Simulation summary

Q: What does r2SCAN+rVV10 give for monoclinic Na3Mn2CrTe6 in C2/m?
A: The Fermi-level density of states g(EF) in the presence of SOC is 0.36 per eV per atom.

Q: What does r2SCAN+rVV10 give for monoclinic ZnSnSbAs in Cc?
A: The electron DOS effective mass is 0.023 m_e, the conduction band effective density of states Nc at 300 K is 8.9e+16 cm^-3, the energy separation to the next conduction band is 0.82 eV, the valence-band hole effective mass is 0.18 m_e, the density-of-states mass md* for holes is 0.41 m_e and the effective DOS Nv (T = 300 K) is 6.5e+18 cm^-3.

Q: What does r2SCAN meta-GGA give for monoclinic Li2PmSmSe4 in P2/m?
A: The E(VB) − E(VB−1) is 0.12 eV.

Q: What does r2SCAN meta-GGA give for ScMgAuGa in F-43m?
A: The CIE 1976 lightness is 74, the a* is 6, the CIELAB b* is -10 and the chroma C* is 11.